Bi6O3GeS5 (Cm, no. 8), two widely spaced dopants | r²SCAN+rVV10 (remark: doubtful: the reference from which the result counts may be unsound) | pair interaction energy E_int (negative values indicate attraction) -0.909 eV
Co6Al5CdSi3 (P31m), middle pair | hybrid DFT (HSE06) (remark: doubtful: it includes the strain energy of another functional's geometry) | pair interaction energy E_int (negative values indicate attraction) -0.234 eV
Bi3Sb3O3AsS5 (Cm, no. 8), short dopant–dopant distance | HSE06+D3(BJ) (remark: doubtful: it includes the strain energy of another functional's geometry) | pair interaction energy E_int (negative values indicate attraction) -0.329 eV
Cu7IrAl8O16 (C2/m, no. 12), intermediate pair configuration | PET-OMat-S (machine-learned potential) | pair interaction energy E_int (negative values indicate attraction) 0.045 eV
Sr2In4O7N (Pma2), middle pair | MS-B86bl (remark: doubtful: it includes the strain energy of another functional's geometry) | pair interaction energy E_int (negative values indicate attraction) 0.082 eV
YMgZn11 (C2/m, no. 12), intermediate pair configuration | MACE-MPA-0 (machine-learned potential) | pair interaction energy E_int (negative values indicate attraction) -0.010 eV
Rb4Sn2Te9I (Cm, no. 8), short dopant–dopant distance | vdW-DF-cx (remark: doubtful: it includes the strain energy of another functional's geometry) | pair interaction energy E_int (negative values indicate attraction) 0.460 eV
Ba2ZnSi2SO6 (P1, no. 1), two widely spaced dopants | PET-OMAD-S (machine-learned potential) | pair interaction energy E_int (negative values indicate attraction) 0.485 eV
Zr8ZnO9 (R3, no. 146), two widely spaced dopants | DFT (r2SCAN) (remark: doubtful: the cell, or its vacuum, may be too small for this result) | pair interaction energy E_int (negative values indicate attraction) 0.386 eV
Sc4In2Al2ON7 (Cm, no. 8), short dopant–dopant distance | PET-OMat-S (machine-learned potential) | pair interaction energy E_int (negative values indicate attraction) 0.612 eV
Pt8ZrSn7 (P-6m2, no. 187), two widely spaced dopants | hybrid DFT (HSE06) (remark: doubtful: it includes the strain energy of another functional's geometry) | pair interaction energy E_int (negative values indicate attraction) 0.513 eV
Ti9Ta2Pd16 (Fmm2, no. 42), two widely spaced dopants | HSE03 (remark: doubtful: it includes the strain energy of another functional's geometry) | pair interaction energy E_int (negative values indicate attraction) 0.079 eV
Mg6W3O14N (P1, no. 1), two widely spaced dopants | r²SCAN+D3(BJ) (remark: doubtful: it includes the strain energy of another functional's geometry) | pair interaction energy E_int (negative values indicate attraction) 0.390 eV
In7Al28As12S2Sb21 (P1, no. 1), two widely spaced dopants | PET-OMat-S (machine-learned potential) | pair interaction energy E_int (negative values indicate attraction) 0.102 eV
CdMo11Ir4 (I41/amd, no. 141), two widely spaced dopants | HSEsol (remark: doubtful: it includes the strain energy of another functional's geometry) | pair interaction energy E_int (negative values indicate attraction) 1.423 eV
Hf4Zn5GaAl6 (Cm), far pair | hybrid DFT (HSE06) (remark: doubtful: it includes the strain energy of another functional's geometry) | pair interaction energy E_int (negative values indicate attraction) 0.034 eV
Cs6Li9S2Br13 (P1, no. 1), intermediate pair configuration | HISS (remark: doubtful: it includes the strain energy of another functional's geometry) | pair interaction energy E_int (negative values indicate attraction) -1.819 eV
Ga2Al4P5Se (Cm, no. 8), two widely spaced dopants | DFT (LDA) (remark: doubtful: it includes the strain energy of another functional's geometry) | pair interaction energy E_int (negative values indicate attraction) 0.133 eV
In7GeN6As2 (P1, no. 1), short dopant–dopant distance | DFT-PBEsol (remark: doubtful) | pair interaction energy E_int (negative values indicate attraction) -0.152 eV
Ta6SbAs8P3 (Cm), middle pair | DFT (r2SCAN) (remark: doubtful: the reference from which the result counts may be unsound) | pair interaction energy E_int (negative values indicate attraction) -0.127 eV
Mg3Cd3Hg9P2Te13 (P1, no. 1), two widely spaced dopants | DFT (r2SCAN) (remark: doubtful) | pair interaction energy E_int (negative values indicate attraction) -0.327 eV
NbGa5Se9 (P1, no. 1), short dopant–dopant distance | PBEsol0 (remark: doubtful: it includes the strain energy of another functional's geometry) | pair interaction energy E_int (negative values indicate attraction) -0.936 eV
Y3Ta6ON11 (Cm, no. 8), intermediate pair configuration | DFT-PBEsol (remark: doubtful: the reference from which the result counts may be unsound) | pair interaction energy E_int (negative values indicate attraction) -0.055 eV
Ta2Mo2Si2BC5 (Cm), close pair | hybrid DFT (HSE06) (remark: doubtful: it includes the strain energy of another functional's geometry) | pair interaction energy E_int (negative values indicate attraction) -6.136 eV